compound  space group  case  method  remark  result
HCN–ScSi(010) adsorption system (scandium/silicon surface termination, Miller indices in the c < a < b setting)  -  -  detailed balance with unit sticking on optB88-vdW//rev-vdW-DF2  the same calculation in rev-vdW-DF2 missed its lab check on binding energies  log10 of the desorption rate constant in s⁻¹ (200 °C) -3.0; log10 of the desorption rate constant in s⁻¹ (300 °C) 0.3; log10 of the desorption rate constant in s⁻¹ (400 °C) 2.7
diamond cubic silicon  Fd-3m  Au–Al complex (Au_Si–Al_Si), charge -1, spin 1/2, about Cs symmetry, nucleus: Si with 3 Si at 2.32 to 2.37 Å and 1 Au at 2.40 Å, with the most spin, mean of 2 alike  PBEsol on HSE06 geometries  the isotropic part lacks core polarization  isotropic ²⁹Si hyperfine coupling a -63.5 MHz; axial ²⁹Si hyperfine coupling b (A∥ = a + 2b) -17.2 MHz
surface reaction CCHCH2CCCH2CHC* + O* ⟶ CCHCH2CCCHCHC* + OH* on the Ir(211) slab  -  -  rev-vdW-DF2  not checked against measurements  reaction energy (each species adsorbed separately) -0.44 eV
non-crystalline In–Ga–Zn oxide with [In]:[Ga]:[Zn] = 1:2:1  -  O atom (neighbours Ga at 1.81 Å (which has 3 O), In at 2.07 Å (5 O), Zn at 2.07 Å (4 O); 4.4 Å from the defect) at an O vacancy holding one H (charge 0; as H on metal; the missing O was bonded to 1 In, 1 Ga and 1 Zn; nearest metals Ga at 1.8 Å, In at 2.1 Å, Zn at 2.5 Å, Ga at 2.9 Å and Zn at 3.1 Å)  HSE06 on r2SCAN geometries  not checked against measurements; a learned potential made the glass; it may ionize in a larger cell; this form is never the stable one in HSE06  isotropic ¹⁷O hyperfine coupling -31.9 MHz; principal ¹⁷O hyperfine value (smallest in size) -21.3 MHz; principal ¹⁷O hyperfine value (middle in size) -22.2 MHz; principal ¹⁷O hyperfine value (largest in size) -52.1 MHz
germanium  Fd-3m  ordered alloy with Si substituting for 1 of 8 Ge atoms, neutral Ge7Si cell of symmetry P-43m, in tension along [111], other stresses relaxed  r²SCAN  on a k-mesh that may miss the band edges  calculated band gap (from the highest filled to the lowest empty level, so zero if the guest adds carriers, at 0% tensile strain) 0.49 eV; calculated band gap (from the highest filled to the lowest empty level, so zero if the guest adds carriers, at 1% tensile strain) 0.40 eV; calculated band gap (from the highest filled to the lowest empty level, so zero if the guest adds carriers, at 2.5% tensile strain) 0.26 eV; calculated band gap (from the highest filled to the lowest empty level, so zero if the guest adds carriers, at 5% tensile strain) 0.04 eV; calculated band gap (from the highest filled to the lowest empty level, so zero if the guest adds carriers, at 7.5% tensile strain) 0.00 eV; calculated band gap (from the highest filled to the lowest empty level, so zero if the guest adds carriers, at 10% tensile strain) 0.00 eV
interstitial hydrogen in a stack of amorphous HfO2 sandwiched between Pt(111) electrodes  -  8.9 Å from the electrode's outer plane at interface 1, in the amorphous HfO2, 9.9×10¹³ per cm²  LAK  one site in one model; run without spin  charge state at the electrode's Fermi level 1 e; number of Bader electrons that the electrode gains from the defect 0.46; Bader charge of the H atom 0.58 e
wurtzite gallium(III) nitride  -  Au interstitial defect, in its lowest form at each charge  DD-r2SCAN  not checked against measurements  transition level above valence band (+2/+1) 0.30 eV; pressure coefficient of the transition level's height above the valence band (+2/+1) -10 meV/GPa; pressure coefficient of the transition level's depth below the conduction band (+2/+1) 48 meV/GPa
3C-silicon carbide  F-43m  Fe-for-C substitution, neutral, Fe relaxed off the site, like an interstitial beside a vacancy  HSE06 (partly with r2SCAN force constants) + T-matrix and Boltzmann transport  the same calculation in r2SCAN missed its lab check; may not be converged in the phonon mesh; from a small supercell, whose images affect the defect strongly  threshold defect concentration (lowering the lattice thermal conductivity at 300 K by 10%) 2.2e+18 cm⁻³; threshold defect concentration (lowering the lattice thermal conductivity at 300 K by 50%) 3.7e+19 cm⁻³
orthorhombic Lu3Ir  Pnma  r2SCAN structure, axes c < a < b  HSE06  -  ballistic conductance per area (across the (111) plane) 0.263 ×10¹⁵ S/m²
the gas-phase reaction BiH2(iBu) → BiH3 + Me2C=CH2  -  -  r2SCAN-D4//PBE0-D3(BJ)  not checked against measurements; a lower saddle may have been missed  activation enthalpy at 298 K (one step) 190.2 kJ/mol
gas-phase dissociative electron attachment e⁻ + GaMe2(SH) → GaMe2⁻ + SH  -  -  ωB97M-V//ωB97X-D3(BJ)  not checked against measurements  thermochemical threshold energy at 0 K 2.83 eV
H-covered InP(001)-2×2  -  reaction AsH3(g) + H* → AsH2* + H2(g) (exchange with a surface group; the molecule's H atom bonds to the surface group's H atom, and the rest of the molecule stays on the surface) at a surface P atom, one H on each dimer, 1.39 nm² cell  transition-state theory on r2SCAN+rVV10  not checked against measurements  log10 of the rate of crossing the barrier in s⁻¹ (from the gas at 1 Torr, per free site, 400 °C) -6.2; log10 of the rate of crossing the barrier in s⁻¹ (from the gas at 1 Torr, per free site, 550 °C) -4.6; log10 of the rate of crossing the barrier in s⁻¹ (from the gas at 1 Torr, per free site, 700 °C) -3.5; log10 of the rate constant of crossing the barrier in s⁻¹ (from the adsorbed state, 400 °C) 0.9; log10 of the rate constant of crossing the barrier in s⁻¹ (from the adsorbed state, 550 °C) 2.8; log10 of the rate constant of crossing the barrier in s⁻¹ (from the adsorbed state, 700 °C) 4.1
Al2O3 film on the As-terminated GaAs(001) substrate  -  As atom (bonded to 1 H at 1.55 Å and 2 Ga at 2.47 to 2.52 Å; 0.7 Å into the GaAs from the interface) in a stack  r2SCAN ΔSCF on HSE06 geometries  atoms' shifts narrowly missed their lab check; one small model of the interface  core-level As 3d binding-energy shift (relative to the mean line inside the GaAs) 0.25 eV
amorphous InGaZnO4  -  O atom (bonded to 1 Ga and 3 Zn; to 1 Ga and 2 Zn without the defect; 2.62 Å from the defect) at an O vacancy holding one H (charge -1; as H on metal; the missing O was bonded to 2 Ga and 1 Zn; nearest metals In at 2.0 Å, In at 2.1 Å, In at 2.4 Å, Ga at 2.8 Å and Ga at 3.5 Å)  r²SCAN  such values missed their lab check; a learned potential made the glass; it may ionize in a larger cell; metals trap two of the electrons, and in HSE06 such forms are almost never as stable as charge +1; the sign means little, as η is near 1  quadrupole coupling C_Q of ¹⁷O -2.48 MHz; field-gradient asymmetry η 0.93
vacancy-compensated Ni-doped Pca2₁ ZrO2, Ni on 9.38% of cation sites and vacancies on 4.69% of O sites  -  stress-free, one quasi-random Zr29Ni3O61 cell, single domain, axis 1 the long one and 3 along the polarization as counted from fluorite  r²SCAN  not checked against measurements  elastic constant C44 57 GPa; elastic constant C55 59 GPa; elastic constant C66 75 GPa
Ta in place of one Al atom in the top plane of the Al/Rh-terminated RhAl(110) surface  -  -  rev-vdW-DF2  this method missed its lab check on pure metals  substitution energy (Ta taken from solid Ta, Al returned to solid Al) 1.39 eV; segregation energy (from the like site 4.3 Å deep, negative if this site is favored) -0.12 eV
monoclinic hafnium dioxide  P21/c  S-for-O substitution, on the 4e site with 3 Hf + 1 O neighbours at a mean 2.19 Å  HSE06  a further charge may be stable; a charge may not be stable  lowest stable charge -2 e
Ni2NbAl  Fm-3m  r2SCAN structure  HSE06 + Boltzmann transport with a constant mean free path  not checked against measurements; the lattice has imaginary phonons at 295 K in one or more functionals  transverse orbital magnetoresistance Δρ/ρ (averaged over three axes, with field times mean free path at 100 T nm) 0.71 %; transverse orbital magnetoresistance Δρ/ρ (averaged over three axes, with field times mean free path at 1000 T nm) 39 %; longitudinal orbital magnetoresistance Δρ/ρ (averaged over three axes, with field times mean free path at 100 T nm) 0.29 %; longitudinal orbital magnetoresistance Δρ/ρ (averaged over three axes, with field times mean free path at 1000 T nm) 5.3 %
a-In-Ga-O (cation ratio In:Ga = 3:1)  -  Ga atom (bonded to 5 O at 1.91 to 2.14 Å), defect-free, quenched sample 4  HSE06 on r2SCAN geometries  such values missed their lab check; a learned potential made the glass  quadrupole coupling C_Q of ⁷¹Ga 24.0 MHz
CH2CHCH2/CoSi2(111) adlayer system with Si termination  -  1.12 nm² cell  rev-vdW-DF2  -  work function (3.6 per nm²) 3.86 eV; mean Bader charge per adsorbate (3.6 per nm²) -1.25 e
gas-phase oxidative addition RhCp + HCl → RhHCpCl  -  -  PW6B95-D3(BJ)//ωB97X-D3(BJ)  the same calculation in ωB97M-V missed its lab check on transition metals' reaction enthalpies  reaction enthalpy at 298 K -178.6 kJ/mol
cleavage of the AsOBr–O bond in gas-phase AsO2Br  -  -  ωB97M-V//ωB97X-D3(BJ)  not checked against measurements  bond dissociation energy at 0 K 2.72 eV
zinc-blende gallium(III) arsenide  -  Ge-for-As substitution, charge -1, no free-carrier scattering, 1e20 defects/cm³  HSE06 (partly with r2SCAN force constants) + T-matrix and Boltzmann transport  the same calculation in r2SCAN missed its lab check on dopants that give free carriers; the defect's scattering is probably a little low; the change in the bonds probably reaches beyond the atoms calculated  lattice thermal conductivity at 300 K (with only the defect's force-constant change) 42.9 W/(m K)
a-In-Ga-O (cation ratio In:Ga = 1:1)  -  O atom (bonded to 2 In and 1 Ga; 3.68 Å from the defect) at an O vacancy holding one H (charge +1; as H on metal; the missing O was bonded to 2 In and 2 Ga; nearest metals In at 2.2 Å, Ga at 2.4 Å, Ga at 2.4 Å, In at 2.8 Å and Ga at 3.4 Å)  r²SCAN  such values missed their lab check; a learned potential made the glass  quadrupole coupling C_Q of ¹⁷O 4.62 MHz; field-gradient asymmetry η 0.66
gas-phase ion-pair formation e⁻ + SeMe(NHMe) → Se(NHMe)⁺ + CH3⁻ + e⁻  -  -  r2SCAN-D4//ωB97X-D3(BJ)  not checked against measurements  thermochemical threshold energy at 0 K 10.30 eV
bare molybdenum(110)  -  reaction AlMe2(OiPr) → AlMe2* + OiPr* (AlMe2(OiPr) = isopropoxodimethylaluminium), 1.12 nm² cell  optB88-vdW//r2SCAN+rVV10  r2SCAN+rVV10 missed its lab check on barriers; a lower path may exist; other bonds change too  activation barrier (from the adsorbed state) 0.54 eV; transition-state energy (relative to the separated reactants) -1.96 eV; largest barrier from a minimum on the path itself 0.55 eV
H interstitial solute at the Sigma 5 (310) symmetric tilt grain boundary with tilt axis [001] in CsCl-type IrAl  -  one solute atom per 0.85 nm²  PBEsol  not checked against measurements  segregation energy from an interstitial site in bulk IrAl (negative if bound) (most stable site) -1.53 eV
Si0.5Ge0.5(100)-2×1 with 1 ML of H (one on every dimer atom)  -  surface Si atom (bonded to Si and 2 Ge, and to Zr of the adsorbate; 0.1 Å above the adsorbate-free surface's top heavy atom) beside the adsorbed product of the step Si-H* + Zr(NMe2)4 → Si-Zr(NMe2)3* + HNMe2, coverage 0.82 per nm²  PBEsol ΔSCF on r2SCAN+rVV10 geometries  its lab check passed, but had no case like this; one random arrangement of the alloy; the product may have lower forms  core-level Si 2p3/2 binding energy (from the vacuum level of the adsorbate-free surface, calibrated to one measured line) 103.71 eV; core-level Si 2p3/2 binding-energy shift (relative to the substrate's own line) -0.37 eV
fluorinated m-ZrO2(001), 7.5 bridging F nm⁻², after an uptake of 1.9 HF nm⁻²  -  1.07 nm² cell  RPBE//r2SCAN+rVV10  -  shift of the vacuum level from the unmodified surface (against the potential deep in the slab) 0.24 eV
bare ruthenium(0001)  -  reaction Ru(dmpd)2 → C14H21Ru* + H* (by C-H scission; Ru(dmpd)2 = bis(2,4-dimethylpentadienyl)ruthenium), 1.01 nm² cell, gas at 10 Pa  transition-state theory on r2SCAN+rVV10  this method missed its lab check on sticking probabilities; crowded by its periodic images; the adsorbed molecule has a nearly broken bond  log10 of the net rate per site in s⁻¹, ignoring competing reactions (150 °C) 4.2; log10 of the net rate per site in s⁻¹, ignoring competing reactions (250 °C) 4.1; log10 of the net rate per site in s⁻¹, ignoring competing reactions (350 °C) 4.1; log10 of the net rate per site in s⁻¹, ignoring competing reactions (450 °C) 4.1
cleavage of the C2F3–Cl bond in gas-phase C2F3Cl  -  parent molecule: chlorotrifluoroethylene  B2GP-PLYP-D3(BJ)//ωB97X-D3(BJ)  not checked against measurements  bond dissociation energy at 0 K 4.10 eV
dissociative attachment of a free electron to SnFBr2 (gas phase, products SnFBr⁻ and Br)  -  -  PBE0-D3(BJ)//ωB97X-D3(BJ)  not checked against measurements  thermochemical threshold energy at 0 K -0.06 eV